Calculations on CaLaAg4Si4 in P4/mmm with DFT (r2SCAN) yield a (ρλ)_max (worst transport axis) of 22.2 ×10⁻¹⁶ Ω m².